First-principles data

Compound, Space group, Case, Theory, Remark, Result
"Pca2₁ Hf0.5Zr0.5O2 with 3.12% Ba on cation sites, compensated by vacancies on 1.56% of O sites", -, "film orientation (001), biaxial strain -1%, alloy model: one Zr16Hf15BaO63 SQS, domain state: single, tensor axes: 1 = long axis, 3 = P direction from the fluorite reference", PBEsol, not checked against measurements, "piezoelectric constant d33,f of a clamped film (along its normal) -3.22 pm/V"
calcium copper phosphide CaCu4P2, No. 136, structure optimized with r2SCAN, PBEsol, -, mean Fermi velocity 5.73 ×10⁵ m/s